First-principles data

[v2-sregTM] La4Pt3Zn (space group Pmm2): electronic density of states near the Fermi level (within about 0.2 eV) = 0.825 states/eV per atom
[HSE06] AgZn₂GaO₄ (space group I-42m): calculated band gap Eg = 1.62 eV